Calculated properties

We ran r2SCAN+rVV10 on the magnesium tin sulfide MgSnS₂ in #129 (pressure: 4 GPa) and found that its hole mass (harmonic mean over directions) is 0.774 m_e. We ran r2SCAN+rVV10 on Hf2 S4 Se2 Zr1 in #156 (-0.5% equibiaxial strain in (0001)) and found that its hole mass (harmonic mean over directions) is 0.328 m_e. When Cd6 S5 Se1 in #156 is calculated with TASK, the hole mass (harmonic mean over directions) is 0.517 m_e. We ran GGA-PBEsol on the lanthanum yttrium aluminum oxide LaYAl₂O₆ in #123 and found that its hole mass (harmonic mean over directions) is 0.804 m_e. We ran GGA-PBE on Bi1 O7 Sb1 Y2 in #74 ([001]–[010] shear strain: +1.8%) (remark: doubtful) and found that its hole mass (harmonic mean over directions) is 1.856 m_e. When Hg₂SO₄ (mercurous sulfate) in #13 is calculated with r2SCAN+rVV10, the hole mass (harmonic mean over directions) is 0.507 m_e. When Sr2ZrSnO6 in I4/m is calculated with r²SCAN (remark: doubtful), the hole mass (harmonic mean over directions) is 2.263 m_e. We ran PBE+D3(BJ) on ordered SnS₁.₂₅Se₀.₇₅ in #156 ((0001) plane strained biaxially by +2.4%, remaining dimensions unchanged) (remark: doubtful) and found that its hole mass (harmonic mean over directions) is 0.722 m_e. We ran GGA-PBEsol on ordered LiCd₀.₅Zn₀.₅F₃ in #146 (-1% equibiaxial strain in (112̄0)) (remark: doubtful) and found that its hole mass (harmonic mean over directions) is 4.087 m_e. We ran GLLB-SC on Ba2TiSnO6 in Amm2 (+0.8% uniaxial strain along [100]) (remark: doubtful) and found that its hole mass (harmonic mean over directions) is 1.333 m_e. We ran DFT-LDA on Ag1 O2 Sb1 in #99 and found that its hole mass (harmonic mean over directions) is 0.624 m_e. We ran vdW-DF-cx on 2H-molybdenum ditelluride (ε_[11̄00] = +2.4%, uniaxial) and found that its hole mass (harmonic mean over directions) is 1.224 m_e, its energy relative to the unstrained cell is 5.429 meV/atom and its uniaxial stress, positive in tension is 2.751 GPa. We ran GGA-PBEsol on AgTaO₃ (silver tantalate) in #221 ((001) plane strained biaxially by +4.5%, remaining dimensions unchanged) and found that its hole mass (harmonic mean over directions) is 1.614 m_e, its energy relative to the unstrained cell is 74.20 meV/atom and its mean in-plane stress, positive in tension is 19.13 GPa. We ran GGA-PBEsol on ordered CeCd₀.₅Hg₀.₅O₃ in #155 (+1.2% equibiaxial strain in (112̄0)) (remark: doubtful) and found that its hole mass (harmonic mean over directions) is 2.651 m_e. When a sheet of Ge2PBr (+2% biaxial strain in its plane) is calculated with PBE+D2, the hole mass (harmonic mean over directions) is 0.293 m_e. When InGa2Al2P5 in R3m is calculated with GGA-PBEsol, the hole mass (harmonic mean over directions) is 0.304 m_e.